Computed values

## 2-atom molybdenum cluster adsorbed on the (2×1)-reconstructed Si(100) surface passivated by one OH and one H per dimer, with all OH aligned on one side of the row, putative global minimum, including any reaction with the surface
r2SCAN+rVV10 results
remark: this method missed its lab check; an atom lies within the surface; it reacts with the surface, and a lower structure may well be missing
energy per metal atom referenced to the bulk phase of the metal: 2.68 eV
cluster binding energy per atom with respect to atoms in vacuum (> 0 if bound): 3.30 eV

## W_3 cluster on α-cristobalite SiO2(101) (4.9 NH2/nm²), most favorable adsorption geometry found, cluster unreacted with the surface
rev-vdW-DF2 results
remark: the same calculation in r2SCAN+rVV10 missed its lab check; rests on an intact structure that is metastable against reacting with the surface; the surface is metastable, as it has a lower form
energy per metal atom referenced to the bulk phase of the metal: 4.37 eV
cluster binding energy per atom with respect to atoms in vacuum (> 0 if bound): 4.37 eV

## clean Ti-terminated TiN(111) surface with an adsorbed Ir_6 cluster, most favorable adsorption geometry found, cluster unreacted with the surface
DFT-PBEsol results
remark: the same calculation in r2SCAN+rVV10 missed its lab check; a larger cell may hold a lower, longer shape; the slab's magnetism may be an artefact
energy per metal atom referenced to the bulk phase of the metal: -0.33 eV
cluster binding energy per atom with respect to atoms in vacuum (> 0 if bound): 8.71 eV
fragmentation energy, N → 4 + 2 atoms, both fragments adsorbed: 0.13 eV
fragmentation energy, N → 3 + 3 atoms, both fragments adsorbed: 0.03 eV

## Rh2/MoS2 monolayer, freestanding, with 1 in 16 top S atoms vacant, most favorable adsorption geometry found, cluster unreacted with the surface
DFT-PBEsol results
remark: the same calculation in r2SCAN+rVV10 missed its lab check
energy per metal atom referenced to the bulk phase of the metal: 1.61 eV
cluster binding energy per atom with respect to atoms in vacuum (> 0 if bound): 5.06 eV